Computed values

MgBa₃S₄ (Pm3̄m)
functional: r2SCAN
mh* (harmonic average over directions): 0.553 m_0